Ba4Zn3AgGe4 (I-42m, No. 121); MS2; D(E) averaged from about 0.4 eV below to about 0.4 eV above E_F: 0.351 states/eV per atom
Cs2Ag2HfSe3S (P1, No. 1); r²SCAN; atomic volume: 32 A^3/atom
Co3NiCu2Sn2 (Fmmm); PBEsol; mass density: 9.842 g/cm3; average nearest-neighbor distance: 2.584 Å; length of lattice vector a: 7.060 Å; unit cell dimension b: 7.547 Å; length of lattice vector c: 7.600 Å; mean interatomic distance between nickel and its 12 nearest neighbouring atoms: 2.618 Å
KRb3Cl4F4 (Amm2); SevenNet-l3i5 (machine-learned potential); atomic volume: 26 A^3/atom
Rb4AuI3 (Cmmm), at 4 GPa; PBEsol; calculated min. direct gap: 3.434 eV
RuSn2 (I4/mcm, No. 140), +2% (110) biaxial strain, out-of-plane dimension fixed; PET-OMAD-S (machine-learned potential) (remark: without LO-TO splitting); top zone-centre optical mode: 212 cm⁻¹
W5MoN6 (P-62m, No. 189); optB88-vdW; D(E) averaged from about 0.4 eV below to about 0.4 eV above E_F: 0.549 states/eV per atom
PdSnSe4 (C2/m, No. 12); HSE06+D3(BJ); lowest Γ-point phonon frequency excluding acoustic modes (imaginary reported as negative): 80.69 cm⁻¹
InGa2AlP4 (P-4m2, No. 115), +1% (001) biaxial strain, out-of-plane dimension fixed; HSE06; calculated band gap E_g: 2.2 eV
ZnIn2Se4 (Fd-3m, No. 227); r²SCAN+D3(BJ)-ATM; calculated band gap E_g: 0.8 eV; vs expt.: ZnIn2Se4 (phase not stated): band gap = 1.82 eV (one of three discrepant reported values)
ordered Zr0.25Ti0.75Au (P4mm, No. 99); PET-MAD-S 1.6 (machine-learned potential); lowest Γ-point phonon frequency excluding acoustic modes (imaginary reported as negative): 55.20 cm⁻¹
In2Al5P3As4 (R3m, No. 160); LDA; direction-averaged hole mass m_h (harmonic mean): 0.287 m_e